[r²SCAN on r²SCAN+rVV10 geometries] clean Ru(0001) surface, surface Ru atom (bonded to 9 Ru, and to 2 C of the adsorbate; level with the adsorbate-free surface's top heavy atom; one of 2 alike) beside the adsorbed product of the step RuCp2 → C10H9Ru* + H* (RuCp2 dissociates at a C-H bond of a ring), surface coverage 0.99 nm⁻² (remark: the product may have lower forms): ground-state QTAIM charge of Ru = 0.10 e, Bader charge of Ru with the core hole (hole charge included) = -0.19 e
[HSE06-D3(BJ)//r²SCAN+rVV10] amorphous HfO2 surface bearing 6.7 OH groups per nm², reaction O-H* + MoO2Cl2 → O-MoO2Cl* + HCl at a full inhibitor layer of aniline (bound by aniline + OH* → C6H6N* + H2O; 4.2 per nm²), 1.19 nm² surface unit cell (remark: not checked against measurements; an unconfirmed saddle; one patch of a glass that a learned potential made): saddle-point energy relative to the isolated reactants = 0.24 eV, barrier height measured from the adsorbed state = 0.83 eV, shift of the transition-state energy by the inhibitor, inhibited less uninhibited surface, each at its best site = 1.40 eV
[r²SCAN ΔSCF on r²SCAN+rVV10 geometries] clean NiAl(110) surface, N atom (bonded to 2 C and Zr; one of 2 alike) of intact adsorbed Zr(NMe2)4, surface coverage 1.08 nm⁻² (remark: not checked against measurements): initial-state part of the N 1s shift (relative to N bonded to 2 C and Zr in gaseous Zr(NMe2)4, after adding the adsorbate-free surface's work function) = 1.65 eV
[RPBE//rev-vdW-DF2] reaction Hhfac* → hfac* + H* on Cu(111), Hhfac: hexafluoroacetylacetone (enol), hfac: hexafluoroacetylacetonate (remark: not checked against measurements): ΔrE for separately adsorbed species = 0.38 eV